First-principles data

We ran HISS on a near-interface O vacancy with 2 N substituting for 2 adjacent O in model 2 of a-SiO2 on a-InGaZnO4 (z = 1.2 Å into amorphous InGaZnO4, with z = 0 at interface 1) (remark: one site in one model; a metastable level in HSE06; includes a wider rearrangement of the stack; the same calculation in HSE06 missed its lab check) and found that its ε(+3/+2) − E_VBM, a-InGaZnO4 is 1.36 eV. We ran TASK on N_O + F near the interface of amorphous Al2O3 on amorphous InGaZnO4 (z = 0.2 Å into amorphous InGaZnO4, with z = 0 at interface 1) (remark: one site in one model; the glass itself may hold the carrier; includes a wider rearrangement of the stack; its depth differs with its charge; the same calculation in HSE06 missed its lab check) and found that its ε(+4/+1) − E_VBM, a-InGaZnO4 is 1.94 eV. We ran TASK on H_i point defect near the interface of a-HfO2 on a-InGaZnO4 (amorphous InGaZnO4 layer, 5.8 Å away from interface 2, bonded to 1 oxygen atom(s) when the charge is +1 and 1 when it is -1) (remark: one site in one model; one charge is only metastable; the glass itself may hold the carrier; the H stays a proton, with its electrons on the stack's own atoms; the same calculation in HSE06 missed its lab check) and found that its ε(+1/-1) − E_VBM, a-InGaZnO4 is 3.13 eV.